Computed values

Si(100)-(2×1), with one H on each dimer atom, band of the N-C stretch of CH3 bonded to N (mixed with the C-C stretch of CH3 bonded to C; 2 modes per cell) at the reacting site after the step Si-H* + Hf(NEtMe)4 → Si-Hf(NEtMe)3* + HNEtMe, 1.2 nm² cell | r²SCAN+rVV10 (remark: the product may have lower forms) | share of the named motion in the band: 45 %